crystal & case & functional & remark & result \\
\hline
bare (111) surface of Cu2O & ordered monolayer of the thiol C8H18S (R-SH → RS* + H*, R = octyl, H* on a surface anion), 4.84 molecules per nm², 3 per cell & rev-vdW-DF2 & a non-stoichiometric surface may be more stable; the molecules pull a cation off the surface, and may etch it & n(gauche) for the tail bonds 0 per cell; number of adsorbate–surface bonds averaged over the molecules 2 per molecule; average length of the bonds between the molecule's sulfur and surface copper 2.16 Å \\
gas-phase reaction HfPh(OMe)3 → Hf(OMe)3 + Ph & - & PBE0-D3(BJ) & not checked against measurements & bond dissociation enthalpy at 298 K 349.7 kJ mol⁻¹; ΔS_rxn at 298 K and 1 bar 196 J/(mol K) \\